the aqueous equilibrium [BiCl2(H2O)6]⁺ ⇌ [BiCl2(OH)(H2O)2] + 3 H2O + H⁺
functional: ωB97M-V/C-PCM//B3LYP-D4 with no outer waters and a literature proton hydration energy
remark: the same calculation in ωB97M-V/SMD missed its lab check
acidity constant pK_a at 25 °C: -2.0

aqueous protolytic equilibrium [Ir(OH)(H2O)5]²⁺ ⇄ [Ir(OH)2(H2O)4]⁺ + H⁺
functional: ωB97M-V/C-PCM//B3LYP-D4 with no outer waters and a literature proton hydration energy
remark: the same calculation in ωB97M-V/SMD missed its lab check
acidity constant pK_a at 25 °C: -3.8

formation of neutral [Co(HPO4)(H2O)5] and H⁺ from the [Co(H2PO4)(H2O)5]⁺ cation in water, ligand, in any protonation state: phosphate
functional: LC-ωPBE-D3(BJ)/SMD//B3LYP-D4 with no outer waters and a literature proton hydration energy
remark: the same calculation in ωB97M-V/SMD missed its lab check; the method's mean absolute error on like measurements is 4.1 log units; a structure keeps a stray imaginary mode
acidity constant pK_a at 25 °C: 5.4

the aqueous equilibrium [Cu(C2HO4)(H2O)5]⁺ ⇌ [Cu(C2O4)(H2O)4] + H2O + H⁺, ligand, in any protonation state: oxalate
functional: ωB97M-V/C-PCM//B3LYP-D4 with no outer waters and a literature proton hydration energy
remark: the same calculation in ωB97M-V/SMD missed its lab check
acidity constant pK_a at 25 °C: -5.2

aqueous-phase deprotonation step [RuF3(H2O)3] → [RuF3(OH)(H2O)2]⁻ + H⁺
functional: ωB97M-V/SMD//B3LYP-D4 with 12 explicit outer waters
remark: this method missed its lab check; the method's mean absolute error on like measurements is 1.6 log units
acidity constant pK_a at 25 °C: 6.4
Δ_rG° at 25 °C: 36.8 kJ/mol

aqueous protolytic equilibrium [Bi(OH)(H2O)5]²⁺ ⇄ [Bi(OH)2(H2O)4]⁺ + H⁺
functional: ωB97M-V/C-PCM//B3LYP-D4 with no outer waters and a literature proton hydration energy
remark: the same calculation in ωB97M-V/SMD missed its lab check
acidity constant pK_a at 25 °C: -5.5

aqueous-phase deprotonation step [ZrCl2(OH)2(H2O)2] → [ZrCl2(OH)3(H2O)]⁻ + H⁺
functional: ωB97M-V/SMD//B3LYP-D4 with no outer waters and a literature proton hydration energy
remark: this method missed its lab check; the method's mean absolute error on like measurements is 4.1 log units
acidity constant pK_a at 25 °C: 3.2
Δ_rG° at 25 °C: 18.4 kJ/mol

reversible dissociation of H2O2(aq) to HO2⁻(aq) and H⁺(aq), ligand, in any protonation state: peroxide
functional: r2SCAN-D4/SMD//B3LYP-D4 with 12 explicit outer waters
remark: the method's mean absolute error on like measurements is 2.0 log units
acidity constant pK_a at 25 °C: 7.1

reversible dissociation of C5H9NO2(aq) to C5H8NO2⁻(aq) and H⁺(aq), ligand, in any protonation state: L-prolinate
functional: ωB97M-V/SMD//B3LYP-D4 with 12 explicit outer waters plus a DLPNO-CCSD(T) correction found without them
remark: the method's mean absolute error on like measurements is 1.0 log units
acidity constant pK_a at 25 °C: 10.5

reaction [VO(OH)(H2O)4]⁺ ⇌ [VO(OH)2(H2O)2] + H2O + H⁺ in aqueous solution
functional: ωB97M-V/SMD//B3LYP-D4 with 12 explicit outer waters
remark: this method missed its lab check; the method's mean absolute error on like measurements is 1.6 log units
acidity constant pK_a at 25 °C: 4.7
Δ_rG° at 25 °C: 27.1 kJ/mol

the aqueous equilibrium [Cu(C2H7NO)(H2O)2]⁺ ⇌ [Cu(C2H7NO)(OH)] + H2O + H⁺, ligand, in any protonation state: ethanolamine
functional: r2SCAN-D4/SMD//B3LYP-D4 with no outer waters and a literature proton hydration energy
remark: the same calculation in ωB97M-V/SMD missed its lab check; the method's mean absolute error on like measurements is 4.0 log units
acidity constant pK_a at 25 °C: 6.1

aqueous protolytic equilibrium [Ru(NO3)(H2O)5]²⁺ ⇄ [Ru(NO3)(OH)(H2O)4]⁺ + H⁺, ligand, in any protonation state: nitrate
functional: r2SCAN-D4/SMD//B3LYP-D4 with no outer waters and a literature proton hydration energy
remark: the same calculation in ωB97M-V/SMD missed its lab check; the method's mean absolute error on like measurements is 4.0 log units; a structure keeps a stray imaginary mode
acidity constant pK_a at 25 °C: -3.8